Calculated properties

| Compound | Symmetry | System | Theory | Remark | Result |
|---|---|---|---|---|---|
| adsorbate-free Mo(110) | - | reacted InMe3 (split into CH3In (on Mo) and 2 × CH3 (on Mo)), coverage 0.89 per nm² | r²SCAN on r²SCAN+rVV10 geometries | other products may be lower | electron work function (EWF) with adsorbate 4.01 eV |
| charge-compensated La/Gd co-doped polar orthorhombic ZrO2 (Pca2_1) with La on 3.12% and Gd on 3.12% of cation sites and vacancies on 1.56% of O sites | - | stress-free, one quasi-random Zr30LaGdO63 cell, uniform polarization reversal with oxygen crossing the cation planes, through Pbcm | GGA-PBEsol | not checked against measurements | energy barrier to polarisation reversal, ΔE_b 125.4 meV per formula unit; relative energy of the reversed state (initial state = 0, dopants not redistributed) -3.3 meV per formula unit; P_s = ΔP/2 along the c axis 65.4 μC cm⁻² |
| a-InGaZnO4 cooled at a rate of 270 × 10¹² K/s | - | O atom (bonded to 3 In; 3.64 Å from the defect) at interstitial H (charge -1; as a hydroxyl; nearest metals Ga at 2.6 Å, Zn at 2.6 Å, Ga at 2.7 Å, Zn at 2.7 Å and In at 3.0 Å) | HSE06 on r²SCAN geometries | such values missed their lab check; a learned potential made the glass; it may ionize in a larger cell; metals trap two of the electrons, and in HSE06 such forms are almost never as stable as charge +1; includes a lasting rearrangement of the glass | ¹⁷O QCC (C_Q) 5.72 MHz |
| Ti2AlN | P63/mmc, no. 194 | vacancy-assisted Cu migration, on Al's site, paired with a vacancy of Al | r²SCAN | - | magnetic moment of Cu at the transition state 0.0 μ_B; relaxation volume at the saddle point 0.9 Å3; d_min(Cu-Ti) at the TS 2.79 Å; d_min(Cu-Al) at the TS 2.81 Å |